Simulation summary

Calculations on MnFe$_{2}$Ni$_{3}$ in No. 123 (+0.8% (001) biaxial strain) with LDA yield a magnetic moment of 0.94 μ_B/atom.